{"formula": "gallium monophosphide (GaP)", "case": "Ga-site Cu, charge -1, spin 1/2, about C1 symmetry, nucleus: P with 4 Ga at 2.36 to 2.38 Å, 5.89 Å from the atom with the most spin, mean of 2 alike", "xc": "DD-PBE0 on HSE06 geometries", "remark": "the isotropic part lacks core polarization", "isotropic component of the phosphorus-31 hyperfine tensor [MHz]": 20.8, "³¹P dipolar HFC A_dip (A∥ = A_iso + 2A_dip) [MHz]": 10.9}